crystal & space group & method & formation energy per atom [eV per atom] \\
\hline
orthorhombic Be(BF4)F & P2_12_12_1, no. 19 & r²SCAN & -3.20 \\